Simulation summary

gas-phase abstraction Pt(MeCp)(CH3)3 + CH3 → Pt(cyclo[C(CH2)CHCHCHCH])(CH3)3 + CH4
functional: transition-state theory with Eckart tunneling on PW6B95-D3(BJ)//ωB97X-D3(BJ)
remark: not checked against measurements
log₁₀ of the second-order rate constant (cm³ molecule⁻¹ s⁻¹) in the infinite-pressure limit at 100 °C: -16.9
log₁₀ of the second-order rate constant (cm³ molecule⁻¹ s⁻¹) in the infinite-pressure limit at 200 °C: -16.3
log₁₀ of the second-order rate constant (cm³ molecule⁻¹ s⁻¹) in the infinite-pressure limit at 300 °C: -15.8
log₁₀ of the second-order rate constant (cm³ molecule⁻¹ s⁻¹) in the infinite-pressure limit at 400 °C: -15.4

substrate-free Hf₀.₅Zr₀.₅O₂ film 7 cation layers thick, cut parallel to the (1̄01) plane of the monoclinic P21/c crystal, alternating Hf/Zr atomic layers, clean surfaces
functional: r²SCAN on r²SCAN+rVV10 geometries
remark: not checked against measurements
surface energy (mean of both faces): 1.54 J m-2
energy with respect to the bulk monoclinic (P21/c) phase: 479.7 meV per cation
absolute difference in E_vac between the top and bottom surfaces: 0.02 eV

amorphous oxide with a metal composition of In:Ga:Zn = 1:2:1, O atom (bonded to 1 In, 2 Ga and 1 Zn; 2.35 Å from the defect) at an O vacancy holding two H (charge 0; as two H on metals; the missing O was bonded to 1 Ga and 3 Zn; nearest metals Zn at 1.7 Å, Zn at 1.9 Å, Zn at 1.9 Å, Ga at 2.4 Å and In at 3.5 Å)
functional: LAK on r²SCAN geometries
remark: such values missed their lab check; a learned potential made the glass; includes a lasting rearrangement of the glass
¹⁷O C_Q: -3.07 MHz

amorphous Si₃N₄ with 4.3×10¹⁴ cm⁻² NH₂ and 4.3×10¹⁴ cm⁻² NH, reaction [CH3O3S]* + HfCl4 → Cl* + [CH3O3S]HfCl3 at a full inhibitor layer of methanesulfonic acid (bound by MeSO3H + NH2* → CH3SO3* + NH3; 3.4 per nm²), surface cell area 1.16 nm²
functional: rev-vdW-DF2//r²SCAN+rVV10
remark: not checked against measurements; from a constrained structure, not a true saddle; its edge-sharing tetrahedra may be unusually reactive; one patch of a glass that a learned potential made; the slab has a lower form
apparent barrier (transition state vs. separated reactants): 0.79 eV
activation barrier relative to the adsorbed state: 1.89 eV

ZnEt2 adsorbed on a free sheet of graphene, associative (non-dissociative) adsorption at 0.77 nm⁻²
functional: RPBE-D3//r²SCAN+rVV10
remark: not checked against measurements
adsorption energy (negative if bound): -0.52 eV

bare Pt(111) surface, O atom (in O3Ru; bonded to Ru) of the adsorbed product of the step RuO4 → RuO3* + O*, surface coverage 0.94 nm⁻²
functional: r²SCAN ΔSCF on r²SCAN+rVV10 geometries
remark: its lab check passed, but had no case like this; the program warned about the relaxation's electronic state; the product may have lower forms
O 1s core-electron binding energy (CEBE) from EF on a scale anchored to one measured line: 529.28 eV

the gas-phase reaction SiEt4 + H2S → SiEt3(SH) + C2H6
functional: CCSD(T)//PBE0-D3(BJ)
remark: not checked against measurements; the barrier from the reactants' complex may be much higher
enthalpy of activation at 298 K (one step, relative to separated reactants): 212.4 kJ/mol

diamond cubic Si (Fd-3m), Pd on Si's site next to interstitial H, charge +1, Cs symmetry, atom: the defect's H, with 1 Si and 1 Pd as neighbours
functional: r²SCAN
on-site force constant along the stiffest axis (all other atoms fixed): 8.84 eV/Å²
self-force constant along the middle principal axis with the rest of the lattice frozen: 6.50 eV/Å²
on-site force constant along the softest direction (all other atoms fixed): 0.50 eV/Å²
decrease in harmonic zero-point energy on replacing hydrogen with deuterium: 58 meV

pristine W(110), reaction MoO2(acac)2 → MoO2(acac)* + acac* (MoO2(acac)2 = bis(acetylacetonato)dioxomolybdenum), surface cell area 1.48 nm²
functional: optB88-vdW//r²SCAN+rVV10
remark: r2SCAN+rVV10 missed its lab check on barriers; a higher saddle may lie on the way; other bonds change too; the adsorbed molecule has a nearly broken bond
activation barrier relative to the adsorbed state: 0.44 eV

fcc Au(111) / bcc W(110) junction, bottom-up, matched 14:15 in-plane cells, ≤ 1.3% lattice strain, aligned close-packed directions
functional: PBEsol + SOC + Landauer transport
remark: the same calculation in r2SCAN missed its lab check; an idealized interface
ASR (area-specific resistance): 3.00 fΩ m²
average electron reflection coefficient, incident from the bottom Au: 72.2 %
mean reflection coefficient for electrons arriving from the top W layer: 68.7 %
Landauer G/A: 0.2348 ×10¹⁵ S/m²

NH₃ + Cl → NH₂ + HCl reaction with all species adsorbed on Al/Sc-terminated Al₃Sc(111)
functional: RPBE//rev-vdW-DF2
reaction barrier referenced to the separately adsorbed reactants: 1.57 eV

a-Al₂O₃ slab with 7.2 surface OH per nm², MoCl5 adsorbed on a full inhibitor layer of butyl(dimethylamino)dimethylsilane (bound by SiMe2(nBu)(NMe2) + H* → SiC6H15* + C2H7N; 2.7 per nm²), surface cell area 1.11 nm²
functional: HSE06-D3(BJ)//r²SCAN+rVV10
remark: not checked against measurements; one patch of a glass that a learned potential made; the slab has a lower form
molecular adsorption energy, E(surface + molecule) − E(surface) − E(molecule): -0.72 eV

amorphous ternary oxide containing indium and gallium in a mole ratio of 1 to 1, O atom (bonded to 3 In and 1 Ga at 1.84 to 2.30 Å), quenched structure 3, no defects
functional: r²SCAN with semicore states
remark: such values missed their lab check; a learned potential made the glass
¹⁷O C_Q: -2.13 MHz

amorphous ternary oxide containing gallium and zinc in a mole ratio of 5 to 1, Ga atom (bonded to 4 O; 3.83 Å from the defect) at an O vacancy holding one H (charge +1; as H on metal; the missing O was bonded to 2 Ga and 1 Zn; nearest metals Ga at 1.9 Å, Ga at 2.0 Å, Ga at 3.2 Å, Ga at 3.3 Å and Zn at 3.5 Å)
functional: HSE06 on r²SCAN geometries
remark: such values missed their lab check; a learned potential made the glass
⁷¹Ga NMR quadrupolar coupling parameter C_Q: 20.1 MHz

amorphous oxide with a metal composition of In:Ga:Zn = 2:1:1, Zn atom (bonded to 4 O at 1.95 to 2.09 Å), quenched structure 2, no defects
functional: HSE06 on r²SCAN geometries
remark: such values missed their lab check; a learned potential made the glass
⁶⁷Zn quadrupolar coupling constant C_Q: 53.2 MHz

N on O's site in amorphous In-Zn oxide (In:Zn = 1:1), at an O site originally bonded to Zn at 1.93 Å, In at 2.11 Å, In at 2.13 Å, In at 2.62 Å
functional: HSE
remark: a learned potential made the glass; not checked against measurements, and a related check on crystals missed; a single hole may be bound too weakly; one site in one model
donor level (+/0) below Ec: 0.63 eV
acceptor level (0/-) below Ec: 0.60 eV
donor level (+/0) above Ev: 1.26 eV
acceptor level (0/-) above Ev: 1.28 eV

lead(II) telluride (#225), cleavage along the (110) plane, for a stepped cleave in a cell measuring 6.54 by 9.24 Å
functional: r²SCAN+rVV10 on r²SCAN geometries
remark: not checked against measurements
ideal work of separation to form two relaxed surfaces in the most favorable configuration found with r2SCAN: 0.876 J m-2

Si0.5Ge0.5(100), with OH on each dimer's Si and H on its Ge, on alternate sides of the row, band of the Si-O stretch of OH bonded to Si (mixed with the bend of OH bonded to Si; motion of the slab's own bonds; the lower in wavenumber of 2 such; 4 modes per cell), 1.2 nm² cell
functional: GGA-PBEsol
remark: one random arrangement of the alloy
mean length of the bonds involved in the stretch: 1.671 Å

N on O's site in a stack of monoclinic HfO2(010) between TiN(001) electrodes with 7.5 more O per nm², 10.0 Å from the electrode's outer plane at interface 1, in the monoclinic HfO2, at a site bonded to 3 Hf, 9.4×10¹³ per cm²
functional: HSE
remark: one site in one model
defect charge state in electronic equilibrium with the electrode: -1 e
Bader electron transfer from the defect to the electrode: -0.38
nearest-neighbor distance of the N atom, to Hf: 1.98 Å
Bader charge on N: -1.70 e

TiO₂ in the rutile structure with C occupying 1 of the Ti sites in 8 formula units, stress-free, space group Cm, the ideal rutile cell's axes a ≤ b, single domain at 0 K and fixed strain
functional: GGA-PBEsol
remark: the same calculation in r2SCAN+rVV10 missed its lab check; the cell is polar, so this may be a frozen ferroelectric's response; undoped rutile TiO2 comes out much too soft
lowest eigenvalue of ε(0): 44.6
median eigenvalue of the static permittivity tensor εs: 65.1
largest principal static dielectric constant: 102

gaseous MoO2(acac)2, name: bis(acetylacetonato)dioxomolybdenum
functional: ωB97M-V//ωB97X-D3(BJ)
Mo 4d AO contribution to the excess-electron MO (optimized anion): 61 %
O 2p AO contribution to the excess-electron MO (optimized anion): 31 %
share of the attached electron's orbital in the relaxed anion not accounted for by the isolated atoms' occupied shells: 5 %
root-mean-square (RMS) radius of the orbital occupied by the extra electron in the geometry-optimized anion: 1.6 Å

L10 TiGa, geometry optimized at the r²SCAN level
functional: HSE06 + Boltzmann transport with a constant mean free path
remark: not checked against measurements
relative resistivity change in a transverse magnetic field (orbital effect, averaged over three axes, B times mean free path of 100 T nm): 0.45 %
relative resistivity change in a transverse magnetic field (orbital effect, averaged over three axes, B times mean free path of 1000 T nm): 17 %
orbital Δρ∥/ρ0 averaged over three axes at Bℓ = 100 T·nm: 0.26 %
orbital Δρ∥/ρ0 averaged over three axes at Bℓ = 1000 T·nm: 8.3 %

neutral Li atom interacting with a neutral Tl atom in vacuum, lowest potential curve found, separated-atom asymptote set to zero
functional: scalar-relativistic LDA
remark: not checked against measurements
potential energy of interaction with the atoms 0.125 Å apart: 9959.8 eV
potential energy of interaction with the atoms 0.15 Å apart: 7066.2 eV
potential energy of interaction with the atoms 0.2 Å apart: 3924.5 eV
potential energy of interaction with the atoms 0.25 Å apart: 2425.0 eV
potential energy of interaction with the atoms 0.3 Å apart: 1605.7 eV
potential energy of interaction with the atoms 0.35 Å apart: 1103.8 eV

CO on clean monoclinic HfO₂(1̄11), associative (non-dissociative) adsorption at 0.76 nm⁻²
functional: r²SCAN+rVV10
Bader net charge on the adsorbed molecule or its fragments: 0.00 e
adsorption-induced vacuum level shift: -0.19 eV

Ge(100)-(2×1) with one OH and one H on each dimer, all OH on the same side of the dimer row, etch step (*Ge)2(*GeH)Ge(OH) + HF(g) + H2O(g) → (*Ge)2(*GeH)GeF + H2O(g) + H2O(g) (HF replacing OH, with H2O as the proton's relay), at a site where one Ge atom starts bonded to O at 1.80, Ge at 2.44, Ge at 2.45, Ge at 2.51 Å, 1.28 nm² cell
functional: r²SCAN+rVV10
remark: this method missed its lab check on barriers
Ea from the adsorbed state: 0.52 eV
energy of the transition state relative to the isolated reactants: -0.94 eV
reverse barrier from the adsorbed products: 0.29 eV
overall energy barrier, desorption included (largest energy rise from any state to any later state): 1.17 eV

Ni2ZnGe (Fm-3m), r2SCAN structure
functional: r²SCAN
areal ballistic conductance for transport normal to the (001) plane: 1.06 ×10¹⁵ S/m²
areal ballistic conductance for transport normal to the (110) plane: 1.04 ×10¹⁵ S/m²
areal ballistic conductance for transport normal to the (111) plane: 1.05 ×10¹⁵ S/m²

Gd-doped m-Hf₀.₅Zr₀.₅O₂ (P21/c), 6.25 cat% Gd, with 1.56% compensating O vacancies, in-plane lattice fixed to the polar phase's (001) plane at +1% biaxial strain, most stable orientation of this phase, one Hf₁₅Zr₁₅Gd₂O₆₃ special quasirandom structure
functional: r²SCAN+rVV10
effective coordination of O atoms: 3.4
average length of bonds to O: 2.144 Å

reaction cyclo[C(CF3)CHC(CF3)OSiO]* → SiOC(CF3)(CHC(CF3)(O))* on Rh(211)
functional: harmonic transition-state theory on rev-vdW-DF2
remark: this method missed its lab check on barriers
log10 kf(200 °C) in s⁻¹: 7.5
log10 kf(300 °C) in s⁻¹: 8.4
log10 kf(400 °C) in s⁻¹: 9.1
common logarithm of the rate constant of the back reaction in s⁻¹ at 300 °C: 9.1

gas-phase reaction MoCpEt(CO)3 + H2 → MoCpH(CO)3 + C2H6
functional: PBE0-D3(BJ)
remark: not checked against measurements
ΔH_298K for the reaction: -98.5 kJ/mol
entropy of reaction at 298 K and 1 bar: 51 J/(mol K)

a-SiO₂ slab with 4.1 surface OH per nm², reaction O-H* + MoCl5 → O-MoCl4* + HCl at a full inhibitor layer of 1,3-diisopropylimidazol-2-ylidene (bound by IiPr + H* → C9H17N2*; 0.7 per nm²), surface cell area 1.45 nm²
functional: rev-vdW-DF2//r²SCAN+rVV10
remark: not checked against measurements; one patch of a glass that a learned potential made; the slab has a lower form
reaction energy with the products still adsorbed, referenced to the separated reactants: -1.16 eV
reaction energy from the separated reactants to the separated products: -0.61 eV

wurtzite AlN, (0001) film at +1% biaxial strain, single domain
functional: r²SCAN
remark: not checked against measurements
elastic stiffness constant C11: 388 GPa
elastic stiffness constant C12: 123 GPa
elastic stiffness constant C13: 104 GPa
elastic stiffness constant C33: 355 GPa
elastic stiffness constant C44: 127 GPa

amorphous TiO2 with 4.1 OH per nm², full inhibitor layer of acetic acid (bound by AcOH + OH* → C2H3O2* + H2O), 1.46 nm² cell, 4.1 molecules per nm²
functional: HSE06-D3(BJ)//r²SCAN+rVV10
remark: r2SCAN+rVV10 missed its lab check on layers' densities and losses; one patch of a glass that a learned potential made
average reaction energy per molecule: -0.22 eV
reaction energy for returning the most weakly bound molecule to the layer: -0.25 eV